Simulation summary

With r²SCAN, we obtain for ordered Mg$_{0.25}$Cd$_{0.75}$O (#221) (remark: doubtful: it includes the strain energy of another functional's geometry) an energy relative to the composition-weighted average of CdO and MgO in their Fm$\bar{3}$m forms of 106.3 meV atom⁻¹.